Calculated properties

- orthorhombic Sc5As4Se (Immm), (001)-oriented surface, terminated by half a plane of ScSe over As: r2SCAN E_surf 1.0 J m-2
- orthorhombic YB2C (Pbam), (100)-oriented surface, terminated by C over B: r2SCAN E_surf 2.1 J m-2
- YGa (Cmcm), (010) surface, ending in Y over Ga: r2SCAN E_surf 0.8 J m-2
- trigonal Ba3CaBi2O9 (P-3m1), (01-12)-oriented surface, terminated by half a plane of O over BaBi: r2SCAN E_surf 0.8 J m-2
- SrSi(AsO4)2 (C2/m), (112) surface, ending in O over O and As: r2SCAN E_surf 0.6 J m-2
- monoclinic SrAgBiSe3 (P2_1/m), (100)-oriented surface, terminated by Ag over Se: r2SCAN+rVV10 E_surf 0.6 J m-2
- Heusler Co2NbGa, (100)-oriented surface, terminated by half a plane of Co over NbGa: r2SCAN E_surf 2.9 J m-2
- hexagonal CaGaGe (P6_3/mmc), (10-10)-oriented surface, terminated by half a plane of Ca over GaGe: r2SCAN E_surf 1.0 J m-2
- Ba4GaO (P21/m), (001) surface, ending in BaO over Ba: r2SCAN E_surf 0.4 J m-2
- corundum-type Mg4Nb2O9, (10-11)-oriented surface, terminated by O (out of 3 O) over Mg (out of Mg2Nb), O (out of 3 O), 2 O (out of 3 O), MgNb (out of Mg2Nb), 2 O (out of 3 O) and Mg2Nb: r2SCAN E_surf 1.4 J m-2
- cubic Bi12SnO20 (I23), (110)-oriented surface, terminated by half a plane of Bi over 3 O: r2SCAN E_surf 0.6 J m-2
- SrPt2Sb2 (P4/nmm), (100) surface, ending in SrPt2Sb2 over SrPt2Sb2: r2SCAN E_surf 0.6 J m-2
- argyrodite Ag7PS6, (110)-oriented surface, terminated by AgS2 over 2 Ag: r2SCAN E_surf 0.3 J m-2
- orthorhombic NaAg3O2 (Ibam), (011)-oriented surface, terminated by half a plane of Na over O: r2SCAN E_surf 0.9 J m-2
- tetragonal BaAu2S2 (I4_1/amd), (001)-oriented surface, terminated by half a plane of BaS2 over 2 Au: r2SCAN+rVV10 E_surf 0.7 J m-2
- orthorhombic TmPdAl (Pnma), (101)-oriented surface, terminated by TmPd over Tm: r2SCAN E_surf 1.4 J m-2
- LiSi2B (P42/nmc), (001) surface, ending in Li over Si: r2SCAN E_surf 1.6 J m-2
- orthorhombic Na2TmWO4(PO4) (Ibca), (001)-oriented surface, terminated by 2 O over W: r2SCAN E_surf 0.4 J m-2
- BaSrCaMgSi2O8 (P3m1), (11-20) surface, ending in 2 O over BaSrCaMgSi2O4: r2SCAN E_surf 1.1 J m-2
- K2Fe(SO4)2·6H2O Tutton salt, (10-2)-oriented surface, terminated by half a plane of H over half a plane of H and H: r2SCAN+U E_surf 0.3 J m-2
- monoclinic Rb2NaMnO4 (P2_1/m), (010)-oriented surface, terminated by O over Rb2NaMnO2: r2SCAN+U E_surf 0.4 J m-2
- tetragonal Zr2Au2In (P4/mbm), (201)-oriented surface, terminated by Au over Zr: r2SCAN E_surf 1.4 J m-2
- hexagonal yttrium oxide (P-3m1), (10-11)-oriented surface, terminated by half a plane of O over Y: r2SCAN E_surf 1.2 J m-2 [experimental value: Y2O3 (cubic, Ia-3): mean surface energy 1.66 J/m² (surface enthalpy)]
- tetragonal Ba2Bi (I4/mmm), (001)-oriented surface, terminated by Ba over Bi: r2SCAN+rVV10 E_surf 0.4 J m-2